Calculated properties

RbH2PO4 (I-42d) by PBE0 => calculated Eg (direct) 7.97 eV